Computed values

lanthanum sesquisulfide (La2S3) [No. 62]
functional: hybrid DFT (HSE06)
theoretical Eg (direct): 1.72 eV
observed: La2S3 (γ, Th3P4-defect structure, I-43d): optical gap 2.8 eV